First-principles data

Formula  Space group  Functional  Electron mass (at 5° from [1−11]) [m_e]  Electron mass (at 15° from [11−1]) [m_e]  Electron mass (at 18° from [1−1−1]) [m_e]
ordered AgTe0.5S0.5  P1  r2SCAN+rVV10  0.26  0.35  0.87